Calculated properties

Within HSE06+rVV10 on r²SCAN+rVV10 geometries, one Ti atom on a free-standing GaSe monolayer missing one Se atom from its upper face (remark: the same calculation in r2SCAN+rVV10 missed its lab check; may not be converged) is found to have a ΔETS for atom permeation, referenced to the gas-phase atom of -2.30 eV and an ETS for penetration vs. adatom on the pristine sheet of -1.29 eV.

one Na atom on free-standing monolayer 1H-MoS2 with two neighbouring empty S columns was studied in rev-vdW-DF2 on r²SCAN+rVV10 geometries (remark: the same calculation in r2SCAN+rVV10 missed its lab check), where its ΔETS for atom permeation, referenced to the gas-phase atom equals 1.55 eV and its ETS for penetration vs. adatom on the pristine sheet equals 2.74 eV.

Within rev-vdW-DF2, one Cr atom on free-standing monolayer 1H-NbS2 with two S vacancies, one in each face and as close as they can be (remark: the same calculation in r2SCAN+rVV10 missed its lab check) is found to have a ΔETS for atom permeation, referenced to the gas-phase atom of -1.62 eV, a transition-state energy of through-layer migration, bulk chromium as reference of 2.72 eV and an ETS for penetration vs. adatom on the pristine sheet of 2.41 eV.

Within HSE06+rVV10 on r²SCAN+rVV10 geometries, Sb adatom on free-standing single-layer 1H-MoS₂ with a 21.8° tilt boundary of 5- and 7-fold rings containing Mo-Mo bonds (remark: the same calculation in r2SCAN+rVV10 missed its lab check; the saddle is unconfirmed) is found to have a ΔETS for atom permeation, referenced to the gas-phase atom of -0.55 eV and an ETS for penetration vs. adatom on the pristine sheet of -0.25 eV.

Within RPBE on r²SCAN+rVV10 geometries, W single atom on free-standing 1H-phase MoS₂ monolayer with one Nb dopant occupying one Mo site (remark: the same calculation in r2SCAN+rVV10 missed its lab check; the path crosses beside the opening) is found to have a ΔETS for atom permeation, referenced to the gas-phase atom of -0.89 eV and an ETS for penetration vs. adatom on the pristine sheet of 0.42 eV.

Within HSE06+rVV10 on r²SCAN+rVV10 geometries, isolated Nb atom on a suspended pristine 1H-MoS₂ monolayer (remark: the same calculation in r2SCAN+rVV10 missed its lab check) is found to have a ΔETS for atom permeation, referenced to the gas-phase atom of -1.08 eV.

Within r²SCAN+rVV10, Mo adatom on a free-standing 1T-PtSe₂ monolayer with a nearest-neighbour Se divacancy across the layer, one vacancy in the top and one in the bottom face (remark: this method missed its lab check; may not be converged) is found to have a ΔETS for atom permeation, referenced to the gas-phase atom of -3.79 eV, a transition-state energy of through-layer migration, bulk molybdenum as reference of 2.20 eV and an ETS for penetration vs. adatom on the pristine sheet of -2.18 eV.

one Hf atom on a free-standing graphene membrane with a H-terminated nanopore made by removing one six-membered ring, with 6 rim atoms bearing one H each was studied in r²SCAN+rVV10 (remark: this method missed its lab check), where its ΔETS for atom permeation, referenced to the gas-phase atom equals -1.53 eV, its transition-state energy of through-layer migration, bulk hafnium as reference equals 5.15 eV and its ETS for penetration vs. adatom on the pristine sheet equals 0.11 eV.

Within RPBE on r²SCAN+rVV10 geometries, Zn (single atom) / free-standing pristine 1L 1T-SnS₂ (remark: the same calculation in r2SCAN+rVV10 missed its lab check; may not be converged) is found to have a ΔETS for atom permeation, referenced to the gas-phase atom of 2.90 eV.

single Cu atom on freestanding pristine monolayer InSe was studied in HSE06+rVV10 on r²SCAN+rVV10 geometries (remark: the same calculation in r2SCAN+rVV10 missed its lab check; may not be converged), where its ΔETS for atom permeation, referenced to the gas-phase atom equals -1.00 eV.

one Y atom on free-standing pristine hexagonal bilayer SiO2 was studied in HSE06+rVV10 on r²SCAN+rVV10 geometries (remark: the same calculation in r2SCAN+rVV10 missed its lab check; the path didn't fully converge), where its ΔETS for atom permeation, referenced to the gas-phase atom equals 0.96 eV.

Within HSE06+rVV10 on r²SCAN+rVV10 geometries, one Ir atom on free-standing monolayer 1T-HfSe2 with one Se vacancy in the upper face (remark: the same calculation in r2SCAN+rVV10 missed its lab check; may not be converged) is found to have a ΔETS for atom permeation, referenced to the gas-phase atom of -5.57 eV and an ETS for penetration vs. adatom on the pristine sheet of -0.78 eV.